Simulation summary

Task: estimate the r²SCAN+rVV10 result for Al2BaTe4 [Cccm, no. 66].
Answer: bulk modulus K 26 GPa